DFT results

DFT (LDA) gives La₂PdAl₆ [P3̄m1, no. 164] a density of states within about 0.2 eV of the Fermi level of 0.600 states/eV per atom.
WC gives the point defect Hf_Zn in ZnTe [F4̄3m, no. 216] (doped with 25% hafnium) (remark: doubtful: the moment doesn't fit the electron count, so bands are partly filled on this k-mesh) a net spin moment of the cell of 1.032 μB and a largest spin moment on one atom of 0.367 μB.
r²SCAN+rVV10 predicts that TiNiAl₂ [Cmcm, no. 63] has a density of states within about 0.2 eV of the Fermi level of 0.513 states/eV per atom.
DFT-PBEsol predicts that ordered Cd₀.₅Hg₁.₅GeTe₄ [C2, no. 5] has a hole mass (harmonic mean over directions) of 0.125 m_e and an energy of mixing from Hg2GeTe4 and Cd2GeTe4 in the I-42m structure of 0.449 meV/atom.
DFT-r2SCAN predicts that a neutral Sb vacancy in Au5AgSb [P4/mmm] (28-atom cell) has a density of states within about 0.4 eV of the Fermi level of 0.346 states/eV per atom.
DFT-r2SCAN predicts that the point defect In_Sn in Ti₄CoSn [P4/mcc, no. 124] (1-in-4 replacement) has a density of states within about 0.4 eV of the Fermi level of 1.223 states/eV per atom.
GW (G₀W₀@PBEsol) predicts that the point defect Cs_K in KH₃O₂ [P2₁/c, no. 14] (1-in-8 replacement) has a computed widest gap near the Fermi level of 7.029 eV and a computed gap between filled and empty levels of 7.029 eV.
PBEsol+D3(BJ) predicts that ordered In₀.₈Ga₀.₂P₀.₂As₀.₈ [Cm, no. 8] (remark: doubtful: it includes the strain energy of another functional's geometry) has a formation energy of -0.17 eV per atom.
HSE12 predicts that BaPt2Zn2 [I4/mmm] has a density of states within about 0.4 eV of the Fermi level of 0.254 states/eV per atom.
DFT-HSE06 gives ZnCoTe2O6 [P21/c] a bulk modulus of 85 GPa.
DFT-r2SCAN gives Ru2Co7Cu7 [P3m1] a lattice constant a of 2.545 Å and a lattice constant c of 33.12 Å.
HISS gives a (110) film of MgMnRhPt (about 9 Å thick, with Cd for the outermost Mg) a magnetic moment of 1.29 μB per atom.